First-principles data

With r2SCAN meta-GGA, we obtain for Y2MgRu2 (Immm) a principal EFG component Vzz at the Y site of -4.14 ×10²¹ V/m², a η of the EFG at Y of 0.58, a principal EFG component Vzz at the Mg site of 2.58 ×10²¹ V/m², a η of the EFG at Mg of 0.67, a magnitude of the Mg quadrupole coupling constant of 12.4 MHz and a highest-frequency Mg NQR line of 3.46 MHz.
Calculations on η-W3Fe3C with r2SCAN meta-GGA yield a d ln M/d ln V of 1.32 and a bulk modulus of 254 GPa.